Simulation summary

[HSE06] Sn4Cu2Ni (#12): formation energy from the elements = -0.1 eV per atom
[LAK] Sr2Ru4Si2AsP (Amm2): formation energy from the elements = -0.8 eV per atom